Calculated properties

1. TaMo (P4/mmm), 3 + 3 superlattice: PBEsol ρλ along the c-axis 10.82 10⁻¹⁶ Ω m²